According to optB86b-vdW, AgBiBr2S in Cmcm has a magnetic moment of 0.00 Bohr magnetons per atom. At the r2SCAN+rVV10 level, Mg3Cd3Mn2Te8 in P21/m shows an enthalpy of formation of -0.69 eV atom⁻¹.